DFT results

nitrided SiO2 on Si(001), Si dangling bond (backed by three Si, a centre of the Pb family) near the interface, 1.0 Å into the Si from interface 1 | HSE06 hybrid DFT (remark: one site in one model; one charge is only metastable; this method failed its lab check) | transition level above valence band of Si (+1/0) -0.23 eV | transition level below conduction band of Si (+1/0) 1.35 eV | transition level above valence band of amorphous SiO2 (+1/0) 3.59 eV | transition level below conduction band of amorphous SiO2 (+1/0) 3.89 eV
Si dangling bond (three Si back bonds) near the interface of Al-doped HfO2/SiO2/Si(001), 0.7 Å into the Si from interface 1, the upper (001) face of Si against SiO2 | HSE06 hybrid DFT (remark: one site in one model; this method failed its lab check) | transition level above valence band of Si (0/-1) 0.86 eV | transition level below conduction band of Si (0/-1) 0.27 eV | transition level above valence band of amorphous SiO2 (0/-1) 4.46 eV | transition level below conduction band of amorphous SiO2 (0/-1) 3.01 eV | transition level above valence band of amorphous HfO2 (0/-1) 4.22 eV | transition level below conduction band of amorphous HfO2 (0/-1) 1.33 eV
V_O near the HfO2/Si(001) interface, 0.3 Å into the amorphous HfO2 from interface 1, the upper (001) face of Si against HfO2, at a site bonded to 1 Hf + 2 Si | r2SCAN meta-GGA (remark: one site in one model; one charge is only metastable; the defect moves or rebonds away from this site; a nearby site is lower; the same calculation in HSE06 missed its lab check) | transition level above valence band of Si (+1/0) -0.45 eV
V_N near the Si3N4/Si(001) interface, 4.3 Å into the amorphous Si3N4 from interface 2, at a site bonded to 3 Si | HISS (remark: one site in one model; the same calculation in HSE06 missed its lab check) | transition level above valence band of Si (+1/0) 0.83 eV
V_N near the Si4O5N2/Si(001) interface, 1.7 Å into the amorphous Si4O5N2 from interface 1, at a site bonded to 3 Si | HISS (remark: one site in one model; one charge is only metastable; a lower state of another sort isn't counted; the same calculation in HSE06 missed its lab check) | transition level above valence band of Si (+1/0) 1.51 eV
an O vacancy with added H near the interface of Al2O3 on Si(001), 0.2 Å into the amorphous Al2O3 from interface 1, the upper (001) face of Si against Al2O3 | HSE06 hybrid DFT (remark: one site in one model; a metastable level; its depth differs with its charge; this method missed its lab check) | transition level above valence band of Si (0/-1) 0.67 eV